KAuO2(011) contacted by Al(111), fit 2 by r2SCAN+rVV10 with HSE06 band edges (remark: this method failed a lab check: a barrier's change between two metals on one substrate) => electron barrier 0.857 eV, hole barrier 2.04 eV
RhF3(01-12) contacted by SrAg5(11-21) by r2SCAN+rVV10 with HSE06 band edges (remark: this method failed a lab check: a barrier's change between two metals on one substrate) => electron barrier 1.59 eV, hole barrier 1.61 eV
Bi2GeTe4(0001) covered by NdGa2(0001) by r2SCAN+rVV10 (remark: this method failed a lab check: work of separation) => work of separation 1.90 J/m²
InSbS3(001) covered by AlN(10-10) by r2SCAN+rVV10 => work of separation 1.03 J/m², shortest distance across 1.73 Å, interface dipole -0.350 eV
CuInSe2(101) covered by IrF3(01-12) by r2SCAN+rVV10 => work of separation 1.43 J/m², shortest distance across 2.28 Å, interface dipole 2.79 eV
BaO(100)/Sb2Se3(100) heterostructure by r2SCAN+rVV10 with HSE06 band edges => valence offset (film less substrate) 0.510 eV, conduction offset (film less substrate) 2.40 eV
hexagonal MoTe2(0001) covered by ZnO(10-10) by r2SCAN+rVV10 => work of separation 0.538 J/m², shortest distance across 3.02 Å, interface dipole 0.512 eV
monoclinic MoO2(010) covered by Mo5Si3(101), fit 3 by r2SCAN+rVV10 => work of separation 2.40 J/m², shortest distance across 1.70 Å, contact potential -1.80 eV
SrS(100)/SiC(110) (F-43m) heterostructure by r2SCAN+rVV10 with HSE06 band edges => valence offset (film less substrate) -0.578 eV, conduction offset (film less substrate) 0.615 eV
KMnF3(100) covered by cubic BN(100) by r2SCAN+rVV10 => work of separation 1.81 J/m², shortest distance across 1.40 Å, interface dipole 1.69 eV
film of CuAu(101) on Ta2O5(111) by r2SCAN+rVV10 (remark: this method failed a lab check: a work of adhesion's change between two substrates) => work of separation 0.700 J/m², work of adhesion (at most twice the metal's surface energy) 0.700 J/m², contact angle 120 degrees
CsF(110) covered by Al(110), fit 4 by r2SCAN+rVV10 (remark: this method failed a lab check: work of separation) => work of separation 0.581 J/m²